Relaxed structures from a DFT study of these cases:
- S on Si's site with added H near the interface of Si4O5N2 on Si(001)
- S on Si's site near the interface of Si4O5N2 on Si(001)

They can include metastable forms and reference structures, such as a clean host or a free molecule. Learned potentials proposed many of the starting structures, and made any amorphous part.

A periodic cell (H6N22O54SSi153, charge +1, net moment 1 μB), relaxed in r2SCAN:
236
Lattice="11.5491 0 0 0 11.5491 0 -0.5436 -0.5228 28.8671" pbc="T T T"
O 10.909 7.297 0.172
O 0.387 11.349 0.298
O 3.294 11.324 0.319
Si 10.293 11.42 0.492
Si 2.192 3.554 0.648
Si 9.292 3.846 0.571
O 5.135 6.022 0.585
Si 4.559 7.534 0.646
Si 4.936 11.25 0.618
Si 5.194 3.28 0.823
Si 9.461 7.448 1.005
Si 2.259 7.588 1.007
Si 1.837 11.35 1.115
Si 9.548 1.788 1.805
O 5.534 8.067 1.841
Si 5.458 5.236 2.029
Si 1.777 5.524 2.013
Si 9.537 9.582 1.953
Si 5.472 1.452 2.13
Si 1.823 1.826 2.228
Si 9.362 5.517 2.23
Si 5.517 9.661 2.28
Si 1.803 9.421 2.373
Si 7.567 1.718 3.251
Si 11.336 1.859 3.407
Si 7.369 5.609 3.407
Si 11.387 5.557 3.423
Si 7.599 9.653 3.379
Si 3.632 5.559 3.496
Si 11.321 9.456 3.507
Si 3.683 1.722 3.623
Si 3.672 9.566 3.734
Si 7.465 3.649 4.712
Si 7.475 7.612 4.694
Si 7.561 -0.066 4.808
Si 11.333 7.498 4.805
Si 11.341 11.448 4.777
Si 3.677 3.686 4.905
Si 11.35 3.703 4.857
Si 3.678 7.511 4.865
Si 3.621 11.447 5.045
Si 9.368 3.701 6.143
Si 9.38 7.532 6.126
Si 1.646 -0.113 6.245
Si 9.451 -0.105 6.184
Si 1.724 3.682 6.226
Si 5.622 3.673 6.205
Si 1.714 7.533 6.176
Si 5.619 7.556 6.176
Si 5.638 11.427 6.213
Si 5.623 5.626 7.542
Si 9.371 5.626 7.524
Si 1.682 9.475 7.522
Si 5.594 9.482 7.542
Si 9.413 9.478 7.499
Si 1.696 1.783 7.603
Si 5.6 1.769 7.584
Si 9.407 1.799 7.554
Si 1.717 5.627 7.565
Si 3.656 1.759 8.909
Si 11.319 1.8 8.924
Si 3.675 5.632 8.902
Si 11.31 5.614 8.889
Si 3.624 9.497 8.855
Si 7.508 9.49 8.908
Si 11.327 9.486 8.884
Si 7.499 1.756 8.95
Si 7.495 5.638 8.956
Si 3.625 7.599 10.237
Si 11.317 7.565 10.219
Si 3.625 -0.166 10.265
Si 7.487 -0.173 10.335
Si 11.314 -0.136 10.259
Si 3.667 3.681 10.253
Si 7.507 3.684 10.275
Si 11.354 3.699 10.284
Si 7.49 7.599 10.297
Si 1.699 -0.126 11.611
Si 9.425 3.647 11.616
Si 1.758 3.664 11.63
Si 5.581 3.688 11.621
Si 1.685 7.524 11.583
Si 9.438 7.604 11.621
Si 5.52 7.664 11.635
Si 5.505 -0.152 11.682
Si 9.432 -0.148 11.68
Si 9.477 5.617 12.84
Si 1.549 9.471 12.843
Si 5.541 5.691 12.851
Si 1.73 1.752 13.045
Si 5.569 1.77 13.021
Si 1.738 5.597 12.954
Si 9.441 1.765 13.057
Si 9.425 9.495 13.061
Si 5.657 9.537 13.151
Si 7.519 5.777 14.046
Si -0.218 5.444 14.252
Si 3.693 5.679 14.29
Si -0.181 1.716 14.444
Si 7.485 1.728 14.39
Si 3.672 1.783 14.412
Si -0.183 9.425 14.385
Si 7.572 9.634 14.548
S 3.908 9.46 14.722
Si 7.344 3.863 15.295
Si -0.113 7.377 15.519
Si 7.564 7.547 15.597
Si 3.623 3.802 15.748
Si -0.168 -0.236 15.799
Si -0.257 3.623 15.839
Si 3.803 -0.098 15.876
Si 3.81 7.412 15.951
Si 7.657 -0.004 16.072
Si 9.082 3.866 16.764
Si 5.637 4.433 16.811
Si 9.517 7.09 16.795
Si 1.687 6.918 16.939
Si 1.771 0.081 17.035
H 1.883 1.582 16.999
Si 5.856 6.784 16.984
Si 1.723 4.369 17.067
Si 5.65 -0.057 17.359
N 9.307 5.435 17.423
Si 9.715 -0.046 17.488
O 8.322 2.767 17.794
O 1.376 7.869 18.24
O 5.4 10.089 18.23
N 5.682 1.335 18.449
O 6.047 3.941 18.355
N 9.795 7.635 18.43
O 10.271 1.121 18.526
O 2.001 3.7 18.544
O 6.323 6.956 18.537
O 9.49 10.231 18.468
Si 6.926 2.599 18.63
Si 9.722 6.005 18.965
Si 1.869 -0.071 19.387
Si 9.405 8.937 19.441
O 11.158 5.441 19.462
N 3.588 -0.113 19.613
O 3.434 8.657 19.563
Si 4.452 9.926 19.572
Si 1.825 8.371 19.712
Si 4.563 1.312 19.813
N 1.07 1.476 19.94
Si 7.168 7.055 19.925
Si 10.889 1.321 20.038
Si 1.947 3.031 20.032
N 7.818 8.662 20.031
O 7.425 2.32 20.13
N 8.509 5.915 20.14
N 1.211 9.984 20.087
N 3.506 2.518 20.574
O 1.379 7.09 20.683
O 7.573 -0.306 20.811
Si 0.462 5.691 20.831
O 10.392 9.024 20.776
O 5.43 9.695 20.833
O 10.618 -0.01 20.901
O 10.17 2.502 20.89
O 1.343 4.282 20.97
H 6.159 6.829 20.959
Si 7.036 9.74 21.092
Si -0.089 10.195 21.205
Si 7.071 1.179 21.256
N 5.388 1.153 21.361
Si 9.033 5.639 21.752
N 10.768 5.863 22.039
H 2.919 0.521 22.09
Si 3.898 1.611 22.091
O 8.642 4.146 22.231
Si 9.281 2.667 22.269
O 8.03 1.641 22.468
O 8.11 6.697 22.559
O 7.339 9.271 22.621
O 0.539 10.392 22.69
Si 7.241 7.813 23.334
O 5.652 7.432 23.369
O 10.217 2.443 23.554
O 3.958 2.053 23.655
Si 10.972 6.162 23.733
H 1.218 4.676 23.779
O 10.814 7.747 24.076
Si 1.016 10.9 24.187
H 7.083 4.371 24.344
N 0.87 5.459 24.319
O 3.232 8.092 24.335
O 2.528 -0.063 24.37
O 9.649 5.535 24.457
O 0.074 0.567 24.663
Si 4.712 7.512 24.688
Si 3.589 1.043 24.926
N 7.845 7.745 24.932
Si 10.494 1.678 24.95
N 0.883 9.488 25.134
N 7.114 4.949 25.171
Si 8.39 6.08 25.327
Si 10.91 8.76 25.35
O 4.924 0.276 25.425
O 4.604 6.025 25.367
O 9.794 9.922 25.425
Si 2.204 8.505 25.543
O 9.205 0.929 25.583
N 5.383 8.617 25.824
O 10.979 2.808 25.984
Si 1.354 5.554 25.977
Si 7.064 8.832 26.042
N 7.275 10.553 26.023
O 3.029 1.954 26.138
Si 5.734 5.143 26.166
O 1.812 7.083 26.218
Si 8.901 11.024 26.233
O 2.481 4.474 26.403
Si 5.938 -0.08 26.659
O 10.877 7.921 26.726
O 2.966 9.387 26.651
N 5.098 3.671 26.794
Si 3.404 3.289 27.018
N 0.01 5.264 27.022
N 8.873 6.151 26.952
Si 4.457 9.102 27.172
O 6.498 1.298 27.307
Si -0.397 3.626 27.358
O 6.291 6.035 27.416
Si 10.46 6.517 27.435
O 7.457 8.382 27.56
O 9.226 11.027 27.826
Si 6.082 2.754 27.926
N 5.101 10.54 27.883
Si 7.624 6.793 27.95
O 0.724 2.826 28.191
O 4.372 7.89 28.22
O 9.9 3.611 28.348
O 7.435 3.453 28.47
H 1.195 7.318 28.522
N 3.189 2.984 28.732

A periodic cell (H6N22O54SSi153), relaxed in r2SCAN:
236
Lattice="11.5491 0 0 0 11.5491 0 -0.5436 -0.5228 28.8671" pbc="T T T"
O 10.907 7.299 0.17
O 0.384 11.35 0.294
O 3.29 11.323 0.313
Si 10.29 11.42 0.495
Si 9.292 3.845 0.573
O 5.127 6.024 0.582
Si 4.554 7.536 0.645
Si 4.932 11.251 0.619
Si 2.191 3.556 0.651
Si 5.194 3.282 0.826
Si 9.459 7.45 1.008
Si 2.255 7.592 1.01
Si 1.834 11.352 1.115
Si 9.546 1.788 1.808
O 5.536 8.072 1.831
Si 5.454 5.24 2.029
Si 1.776 5.527 2.013
Si 9.534 9.584 1.957
Si 5.469 1.452 2.129
Si 1.821 1.827 2.228
Si 9.359 5.519 2.23
Si 5.515 9.662 2.281
Si 1.8 9.425 2.376
Si 7.563 1.718 3.252
Si 11.334 1.86 3.409
Si 7.364 5.614 3.405
Si 11.385 5.561 3.423
Si 7.595 9.655 3.384
Si 3.63 5.56 3.498
Si 11.319 9.459 3.511
Si 3.681 1.723 3.625
Si 3.67 9.567 3.736
Si 7.457 3.652 4.707
Si 7.473 7.614 4.699
Si 7.559 -0.064 4.813
Si 11.331 7.5 4.809
Si 11.339 11.45 4.784
Si 3.673 3.687 4.907
Si 11.347 3.707 4.856
Si 3.675 7.512 4.869
Si 3.619 11.449 5.049
Si 9.36 3.707 6.132
Si 9.378 7.535 6.13
Si 9.448 -0.1 6.191
Si 1.719 3.683 6.227
Si 5.618 3.676 6.207
Si 1.712 7.535 6.182
Si 5.616 7.559 6.181
Si 5.635 11.43 6.22
Si 1.645 -0.111 6.252
Si 9.404 1.815 7.548
Si 5.619 5.628 7.547
Si 9.368 5.623 7.522
Si 1.683 9.475 7.531
Si 9.415 9.481 7.505
Si 1.69 1.787 7.608
Si 5.597 1.774 7.589
Si 1.714 5.625 7.568
Si 5.59 9.484 7.551
Si 3.651 1.762 8.913
Si 7.502 1.766 8.948
Si 11.308 1.806 8.924
Si 3.67 5.637 8.907
Si 11.305 5.614 8.886
Si 3.623 9.498 8.87
Si 7.509 9.492 8.913
Si 11.327 9.489 8.894
Si 7.495 5.642 8.958
Si 11.321 7.562 10.224
Si 3.62 -0.157 10.274
Si 7.489 -0.163 10.33
Si 11.315 -0.128 10.262
Si 3.664 3.684 10.258
Si 7.504 3.69 10.281
Si 11.354 3.703 10.287
Si 3.619 7.595 10.251
Si 7.485 7.6 10.306
Si 1.689 -0.137 11.614
Si 9.425 3.648 11.621
Si 1.756 3.669 11.639
Si 5.578 3.7 11.63
Si 1.675 7.548 11.595
Si 9.44 7.607 11.624
Si 5.518 7.68 11.644
Si 9.433 -0.156 11.68
Si 5.513 -0.146 11.675
Si 9.476 5.618 12.846
Si 5.526 5.705 12.862
Si 1.618 9.482 12.861
Si 1.738 1.747 13.043
Si 5.564 1.772 13.02
Si 1.745 5.611 12.957
Si 9.443 1.759 13.054
Si 9.434 9.49 13.072
Si 5.648 9.56 13.136
Si 7.513 5.775 14.05
Si -0.214 5.445 14.255
Si 3.687 5.704 14.319
Si -0.177 1.704 14.442
Si 7.487 1.724 14.384
Si 3.675 1.79 14.425
Si -0.149 9.419 14.356
Si 7.556 9.633 14.54
S 3.853 9.47 14.705
Si 7.344 3.853 15.295
Si -0.103 7.381 15.521
Si 7.555 7.547 15.602
Si 3.618 3.811 15.745
Si -0.161 -0.257 15.795
Si -0.256 3.612 15.833
Si 3.814 -0.082 15.874
Si 3.802 7.412 15.997
Si 7.656 -0.011 16.066
Si 9.086 3.862 16.759
Si 5.64 4.423 16.81
Si 9.519 7.089 16.783
Si 1.779 0.099 17.023
H 1.829 1.601 17.004
Si 5.848 6.764 16.986
Si 1.689 6.895 16.95
Si 1.714 4.369 17.067
Si 5.649 -0.056 17.351
N 9.312 5.433 17.42
Si 9.718 -0.048 17.475
O 8.331 2.769 17.804
O 5.408 10.097 18.241
O 1.367 7.846 18.255
O 6.048 3.933 18.361
N 9.792 7.635 18.426
O 10.277 1.115 18.524
N 5.692 1.329 18.46
O 1.998 3.7 18.549
O 6.32 6.946 18.543
O 9.489 10.236 18.471
Si 6.931 2.596 18.63
Si 9.724 6.006 18.957
Si 1.871 -0.07 19.373
Si 9.405 8.937 19.432
O 11.158 5.444 19.467
N 3.588 -0.114 19.623
O 3.434 8.658 19.569
Si 4.453 9.926 19.571
Si 1.825 8.367 19.712
Si 4.567 1.31 19.811
N 1.072 1.475 19.946
Si 7.17 7.052 19.919
Si 10.892 1.318 20.032
Si 1.946 3.029 20.031
N 7.82 8.66 20.031
O 7.43 2.32 20.136
N 8.513 5.915 20.139
N 1.211 9.984 20.081
N 3.507 2.517 20.576
O 1.381 7.091 20.7
O 7.573 -0.309 20.819
Si 0.465 5.691 20.831
O 10.391 9.024 20.774
O 5.428 9.691 20.838
O 10.619 -0.008 20.905
O 10.172 2.499 20.89
O 1.345 4.282 20.976
H 6.171 6.829 20.965
Si 7.035 9.737 21.088
Si -0.089 10.195 21.195
Si 7.07 1.178 21.256
N 5.389 1.153 21.367
Si 9.035 5.636 21.747
N 10.769 5.859 22.042
H 2.919 0.519 22.095
Si 3.896 1.61 22.087
O 8.645 4.144 22.233
Si 9.282 2.664 22.264
O 8.031 1.638 22.471
O 8.115 6.686 22.568
O 7.339 9.264 22.62
O 0.539 10.387 22.687
Si 7.242 7.808 23.33
O 5.652 7.425 23.37
O 10.216 2.442 23.554
O 3.954 2.054 23.655
Si 10.97 6.159 23.732
H 1.247 4.706 23.763
O 10.807 7.745 24.075
Si 1.014 10.897 24.18
H 7.083 4.371 24.344
N 0.87 5.461 24.322
O 3.231 8.087 24.334
O 2.524 -0.065 24.372
O 9.654 5.532 24.467
O 0.069 0.561 24.662
Si 4.712 7.509 24.687
Si 3.586 1.044 24.923
Si 10.493 1.675 24.947
N 7.842 7.744 24.931
N 0.881 9.485 25.131
N 7.114 4.948 25.173
Si 8.39 6.08 25.328
Si 10.907 8.758 25.347
O 4.92 0.276 25.423
O 4.604 6.023 25.369
O 9.792 9.921 25.427
Si 2.202 8.503 25.542
O 9.203 0.927 25.583
N 5.381 8.617 25.821
O 10.979 2.803 25.985
Si 1.353 5.553 25.978
Si 7.061 8.831 26.04
N 7.272 10.553 26.021
O 3.028 1.954 26.138
Si 5.734 5.141 26.168
O 1.814 7.083 26.222
Si 8.899 11.022 26.234
O 2.481 4.474 26.402
O 2.964 9.39 26.645
Si 5.934 -0.081 26.658
O 10.877 7.919 26.724
N 5.097 3.67 26.794
Si 3.403 3.288 27.02
N 0.007 5.263 27.02
N 8.87 6.152 26.953
Si 4.454 9.102 27.17
O 6.493 1.297 27.306
Si -0.398 3.624 27.358
O 6.291 6.035 27.416
Si 10.458 6.516 27.435
O 7.453 8.382 27.558
O 9.223 11.025 27.826
Si 6.08 2.752 27.929
N 5.098 10.539 27.881
Si 7.623 6.795 27.953
O 0.727 2.828 28.188
O 4.363 7.885 28.212
O 9.9 3.609 28.347
O 7.437 3.45 28.464
H 1.193 7.323 28.524
N 3.188 2.984 28.732

A periodic cell (H6N22O54SSi153), relaxed in r2SCAN:
236
Lattice="11.5491 0 0 0 11.5491 0 -0.5436 -0.5228 28.8671" pbc="T T T"
O 10.917 7.274 0.148
O 0.412 11.331 0.295
O 3.32 11.305 0.325
Si 10.317 11.408 0.497
Si 9.309 3.829 0.563
O 5.175 6.01 0.598
Si 4.962 11.239 0.625
Si 2.195 3.555 0.67
Si 4.591 7.52 0.652
Si 5.191 3.276 0.829
Si 9.479 7.432 0.997
Si 2.291 7.564 1.017
Si 1.861 11.332 1.117
Si 9.589 1.777 1.819
O 5.579 8.059 1.832
Si 5.491 5.221 2.044
Si 1.809 5.512 2.045
Si 9.573 9.562 1.961
Si 5.505 1.443 2.128
Si 1.859 1.804 2.233
Si 9.406 5.5 2.231
Si 5.557 9.648 2.285
Si 1.839 9.403 2.375
Si 7.604 1.696 3.263
Si 11.387 1.834 3.425
Si 7.415 5.575 3.426
Si 7.638 9.629 3.392
Si 3.672 5.54 3.519
Si 11.425 5.539 3.452
Si 11.364 9.434 3.514
Si 3.721 1.692 3.627
Si 3.711 9.541 3.737
Si 7.521 3.615 4.744
Si 7.522 7.586 4.711
Si 11.387 7.488 4.829
Si 11.397 11.419 4.797
Si 7.607 11.457 4.823
Si 3.729 3.65 4.911
Si 11.424 3.672 4.881
Si 3.725 7.495 4.884
Si 3.672 11.418 5.054
Si 9.434 7.512 6.142
Si 5.66 3.633 6.224
Si 9.449 3.644 6.162
Si 1.772 7.52 6.209
Si 5.666 7.534 6.198
Si 5.684 11.393 6.232
Si 9.504 11.409 6.196
Si 1.805 3.647 6.266
Si 1.709 11.401 6.271
Si 9.469 5.583 7.504
Si 9.469 9.456 7.528
Si 1.768 1.733 7.646
Si 5.638 1.728 7.61
Si 9.476 1.741 7.591
Si 1.82 5.61 7.594
Si 5.674 5.594 7.55
Si 1.768 9.455 7.58
Si 5.651 9.456 7.578
Si -0.145 5.551 8.883
Si 7.586 5.568 8.892
Si -0.156 9.447 8.911
Si 3.71 9.491 8.945
Si 7.567 9.462 8.941
Si -0.155 1.712 8.975
Si 3.716 1.698 8.982
Si 7.544 1.704 8.958
Si 3.765 5.659 8.976
Si 7.556 3.651 10.249
Si -0.08 7.498 10.199
Si 7.62 7.492 10.22
Si -0.16 3.637 10.288
Si 3.699 3.666 10.257
Si 7.5 -0.188 10.377
Si 3.817 7.636 10.383
Si -0.155 11.327 10.356
Si 3.729 11.343 10.416
Si 9.569 7.49 11.524
Si 1.78 3.603 11.628
Si 9.451 3.573 11.615
Si 5.626 3.758 11.575
Si 1.794 7.483 11.632
Si 9.442 -0.204 11.689
Si 5.837 7.705 11.727
Si 1.782 11.321 11.757
Si 5.617 -0.105 11.863
Si 9.501 5.548 12.82
Si 5.593 5.697 12.831
Si 9.301 9.355 12.927
Si 5.565 1.916 12.986
Si 1.752 5.525 12.953
Si 1.733 1.73 13.091
Si 9.413 1.707 13.085
Si 1.595 9.34 13.073
Si 7.046 8.867 13.599
Si 7.547 5.669 14.05
Si 3.712 5.622 14.249
Si -0.217 5.393 14.251
Si 5.93 10.72 14.264
Si 7.44 1.756 14.425
Si 3.687 1.882 14.419
Si 11.18 9.384 14.397
Si -0.208 1.684 14.465
S 3.341 9.217 14.485
Si 7.286 3.848 15.344
Si -0.203 7.337 15.502
Si 7.452 7.528 15.46
Si 3.989 -0.047 15.722
Si -0.179 -0.272 15.81
Si 3.574 3.828 15.76
Si 3.591 7.384 15.8
Si 11.239 3.591 15.863
Si 7.567 0.037 16.066
Si 9.402 7.127 16.717
Si 9.025 3.885 16.796
Si 5.562 4.491 16.83
Si 1.866 0.046 16.919
H 1.888 1.555 16.9
Si 1.58 6.863 16.925
Si 5.728 6.86 16.878
Si 1.653 4.368 17.064
Si 9.664 -0.002 17.445
Si 5.633 0.121 17.395
N 9.231 5.485 17.381
O 8.286 2.873 17.914
O 1.347 7.873 18.202
O 5.383 10.238 18.247
O 6.004 4.067 18.39
O 6.305 7.078 18.409
N 9.688 7.705 18.352
O 10.225 1.157 18.504
N 5.623 1.468 18.537
O 1.992 3.718 18.539
O 9.404 10.311 18.466
Si 6.866 2.718 18.706
Si 9.659 6.081 18.907
Si 1.838 -0.028 19.303
O 11.102 5.535 19.414
Si 9.336 8.995 19.395
O 3.406 8.729 19.507
N 3.538 -0.041 19.642
Si 4.416 10.01 19.554
Si 1.799 8.416 19.653
Si 7.103 7.124 19.834
Si 4.503 1.384 19.867
N 1.025 1.508 19.894
Si 10.847 1.343 20.01
Si 1.89 3.064 20.025
N 7.759 8.723 20.016
N 1.168 10.023 20.013
N 8.453 5.983 20.092
O 7.34 2.429 20.218
N 3.436 2.579 20.63
O 1.35 7.141 20.649
O 10.354 9.051 20.716
O 7.502 -0.239 20.838
Si 0.413 5.754 20.783
H 6.081 6.865 20.85
O 5.372 9.742 20.833
O 10.596 0.016 20.893
O 10.129 2.511 20.888
O 1.265 4.33 20.933
Si 6.978 9.795 21.084
Si -0.113 10.212 21.149
Si 6.999 1.244 21.301
N 5.317 1.204 21.425
Si 8.987 5.686 21.697
N 10.723 5.914 21.999
H 2.827 0.582 22.123
Si 3.819 1.66 22.131
O 8.621 4.192 22.194
Si 9.242 2.704 22.26
O 7.987 1.687 22.504
O 8.067 6.725 22.532
O 7.29 9.304 22.612
O 0.54 10.362 22.642
Si 7.211 7.841 23.312
O 5.626 7.441 23.36
O 10.171 2.492 23.56
O 3.893 2.084 23.703
H 1.212 4.715 23.714
Si 10.94 6.177 23.695
O 10.784 7.758 24.062
Si 0.999 10.886 24.138
H 7.058 4.39 24.323
N 0.84 5.465 24.284
O 3.221 8.101 24.332
O 2.504 -0.071 24.384
O 9.626 5.547 24.433
O 0.036 0.555 24.571
Si 4.699 7.52 24.685
Si 3.558 1.039 24.948
Si 10.488 1.68 24.921
N 7.824 7.76 24.913
N 0.87 9.488 25.114
N 7.097 4.957 25.159
Si 8.37 6.094 25.303
Si 10.897 8.761 25.338
O 4.905 0.276 25.427
O 4.592 6.035 25.371
O 9.784 9.924 25.432
Si 2.186 8.503 25.537
O 9.214 0.935 25.595
N 5.372 8.625 25.821
Si 1.337 5.542 25.941
O 11.041 2.768 25.97
Si 7.054 8.839 26.036
N 7.271 10.562 26.027
O 3.014 1.93 26.184
Si 5.723 5.147 26.162
O 1.797 7.071 26.195
Si 8.9 11.03 26.241
O 2.464 4.46 26.376
Si 5.928 -0.076 26.656
O 10.878 7.915 26.712
O 2.947 9.369 26.66
N 5.087 3.676 26.796
N 8.864 6.159 26.928
Si 3.392 3.29 27.023
N -0.005 5.249 26.989
Si 4.446 9.099 27.174
O 6.487 1.303 27.304
Si -0.395 3.609 27.339
O 6.29 6.035 27.411
Si 10.455 6.507 27.408
O 7.452 8.382 27.552
O 9.235 11.023 27.834
Si 6.07 2.756 27.932
Si 7.625 6.794 27.942
N 5.1 10.535 27.879
O 0.708 2.841 28.226
O 4.376 7.883 28.221
O 9.861 3.574 28.275
O 7.416 3.445 28.51
H 1.224 7.269 28.528
N 3.184 2.999 28.741

A periodic cell (H6N22O54SSi153, charge +1, net moment 1 μB), relaxed in r2SCAN:
236
Lattice="11.5491 0 0 0 11.5491 0 -0.5436 -0.5228 28.8671" pbc="T T T"
O 10.916 7.301 0.172
O 3.306 11.341 0.324
O 0.398 11.366 0.301
Si 10.303 11.426 0.497
Si 2.201 3.561 0.647
Si 9.3 3.851 0.571
O 5.145 6.033 0.591
Si 4.949 11.261 0.62
Si 4.571 7.546 0.652
Si 5.205 3.288 0.825
Si 9.469 7.458 1.006
Si 2.27 7.603 1.008
Si 1.848 11.366 1.118
Si 9.559 1.799 1.809
O 5.545 8.08 1.848
Si 5.47 5.245 2.033
Si 1.791 5.538 2.008
Si 9.551 9.592 1.957
Si 5.488 1.464 2.137
Si 1.836 1.841 2.233
Si 9.374 5.527 2.228
Si 5.531 9.675 2.282
Si 1.817 9.436 2.374
Si 7.584 1.738 3.262
Si 11.349 1.878 3.409
Si 7.385 5.624 3.411
Si 11.402 5.577 3.417
Si 7.615 9.671 3.383
Si 3.643 5.575 3.496
Si 11.336 9.474 3.509
Si 3.697 1.742 3.627
Si 3.685 9.585 3.735
Si 7.493 3.674 4.728
Si 7.494 7.63 4.696
Si 11.357 -0.081 4.779
Si 7.58 -0.048 4.814
Si 11.351 7.516 4.803
Si 3.694 3.707 4.909
Si 11.372 3.728 4.853
Si 3.693 7.53 4.863
Si 3.636 -0.082 5.048
Si 9.402 7.556 6.127
Si 1.66 -0.089 6.247
Si 5.654 -0.099 6.214
Si 9.472 -0.08 6.191
Si 1.738 3.709 6.228
Si 5.641 3.699 6.207
Si 9.409 3.739 6.159
Si 1.73 7.554 6.175
Si 5.635 7.577 6.173
Si 5.645 5.652 7.545
Si 9.411 5.668 7.547
Si 1.7 9.496 7.521
Si 5.613 9.503 7.538
Si 9.439 9.499 7.502
Si 1.713 1.809 7.603
Si 5.623 1.795 7.581
Si 9.447 1.83 7.557
Si 1.737 5.654 7.571
Si 3.642 9.523 8.85
Si 3.673 1.797 8.9
Si 7.533 1.804 8.931
Si 11.352 1.824 8.946
Si 3.693 5.657 8.903
Si 11.353 5.667 8.929
Si 7.53 9.513 8.9
Si 11.353 9.51 8.894
Si 7.52 5.667 8.955
Si 3.654 -0.13 10.243
Si 3.653 7.625 10.232
Si 7.536 -0.126 10.289
Si 11.347 -0.127 10.28
Si -0.184 3.734 10.296
Si 3.679 3.711 10.258
Si 7.513 3.719 10.278
Si -0.179 7.627 10.283
Si 7.517 7.623 10.295
Si 1.748 -0.079 11.625
Si 5.567 -0.069 11.604
Si 1.766 3.714 11.632
Si 5.588 3.741 11.631
Si 9.428 3.668 11.619
Si 9.454 7.617 11.636
Si 5.545 7.686 11.621
Si 9.448 -0.141 11.677
Si 1.767 7.58 11.658
Si 9.47 5.628 12.856
Si 5.516 5.735 12.885
Si 1.726 1.805 13.045
Si 5.566 1.808 13.008
Si 9.434 1.772 13.043
Si 1.756 5.622 12.995
Si 1.737 9.561 12.979
Si 5.642 9.629 13.028
Si 9.441 9.502 13.071
Si 7.505 5.786 14.059
Si -0.224 5.439 14.261
S 3.708 9.681 14.317
Si -0.198 1.713 14.428
Si 7.479 1.727 14.377
Si 3.66 1.859 14.403
Si 3.681 5.706 14.363
Si -0.144 9.419 14.431
Si 7.529 9.62 14.547
Si 7.321 3.855 15.284
Si -0.126 7.351 15.554
Si 7.5 7.537 15.628
Si -0.198 -0.224 15.807
Si 3.729 -0.049 15.761
Si -0.288 3.595 15.835
Si 3.586 3.815 15.765
Si 7.629 -0.018 16.057
Si 3.709 7.311 16.111
Si 9.053 3.847 16.752
Si 5.619 4.397 16.808
Si 9.475 7.073 16.801
Si 1.746 0.079 17.025
H 1.851 1.579 17.023
Si 5.796 6.734 17.021
Si 1.621 6.814 17.02
Si 1.656 4.326 17.093
Si 5.601 -0.1 17.302
N 9.287 5.41 17.425
Si 9.679 -0.064 17.494
O 8.296 2.723 17.76
O 5.34 10.054 18.174
O 6.025 3.89 18.349
O 1.295 7.8 18.294
N 5.641 1.286 18.41
N 9.777 7.607 18.434
O 10.24 1.096 18.536
O 9.474 10.201 18.463
Si 6.9 2.544 18.596
O 1.963 3.633 18.551
O 6.308 6.897 18.562
Si 9.712 5.978 18.969
Si 1.844 -0.11 19.384
Si 9.39 8.908 19.442
O 11.147 5.416 19.473
O 3.4 8.619 19.549
Si 4.421 9.885 19.538
N 3.562 -0.153 19.6
Si 1.794 8.33 19.733
Si 4.539 1.27 19.793
Si 7.159 7.016 19.938
Si 10.864 1.288 20.046
N 1.045 1.429 19.951
Si 1.921 2.984 20.041
N 7.804 8.627 20.026
O 7.412 2.259 20.091
N 8.504 5.884 20.15
N 1.188 9.952 20.094
N 3.485 2.473 20.567
O 1.373 7.053 20.726
O 7.562 -0.345 20.799
Si 0.451 5.656 20.844
O 10.373 8.995 20.782
O 5.413 9.661 20.79
O 10.585 -0.042 20.908
O 10.153 2.477 20.895
O 1.326 4.241 20.979
H 6.16 6.799 20.983
Si 7.014 9.706 21.076
Si 7.058 1.141 21.235
Si -0.111 10.171 21.212
N 5.376 1.116 21.337
Si 9.025 5.612 21.762
H 2.921 0.475 22.092
Si 3.891 1.573 22.079
N 10.758 5.831 22.051
O 8.622 4.122 22.241
Si 9.261 2.643 22.27
O 8.009 1.615 22.45
O 8.108 6.676 22.57
O 7.31 9.247 22.61
O 0.525 10.38 22.694
Si 7.232 7.795 23.334
O 5.644 7.408 23.377
O 3.957 2.03 23.64
O 10.194 2.424 23.558
Si 10.969 6.149 23.738
H 1.238 4.687 23.776
O 10.81 7.737 24.075
Si 1.012 10.892 24.186
N 0.871 5.455 24.325
O 3.23 8.09 24.341
O 2.524 -0.073 24.375
H 7.08 4.369 24.352
O 9.65 5.525 24.47
O 0.072 0.561 24.663
Si 4.708 7.507 24.696
Si 3.589 1.035 24.921
N 7.842 7.742 24.931
Si 10.493 1.671 24.954
N 0.881 9.482 25.136
N 7.112 4.949 25.178
Si 8.389 6.078 25.333
Si 10.908 8.752 25.347
O 4.926 0.273 25.423
O 4.599 6.025 25.385
O 9.793 9.916 25.427
O 9.209 0.925 25.599
Si 2.203 8.503 25.55
N 5.383 8.62 25.823
O 10.987 2.805 25.981
Si 1.358 5.552 25.98
Si 7.064 8.831 26.04
N 7.277 10.553 26.023
O 3.036 1.954 26.131
Si 5.735 5.145 26.174
O 1.816 7.081 26.227
Si 8.904 11.017 26.239
O 2.484 4.471 26.406
Si 5.942 -0.077 26.656
O 10.88 7.916 26.725
O 2.965 9.387 26.658
N 5.103 3.67 26.797
Si 3.409 3.286 27.016
N 0.013 5.262 27.024
N 8.873 6.151 26.957
Si 4.46 9.109 27.173
O 6.502 1.3 27.305
Si -0.391 3.623 27.356
O 6.294 6.037 27.424
Si 10.462 6.514 27.436
O 7.458 8.384 27.558
O 9.23 11.016 27.832
Si 6.089 2.755 27.927
N 5.105 10.546 27.883
Si 7.626 6.798 27.954
O 0.734 2.828 28.191
O 4.383 7.899 28.226
O 9.907 3.606 28.346
O 7.442 3.455 28.471
H 1.205 7.335 28.523
N 3.198 2.985 28.732
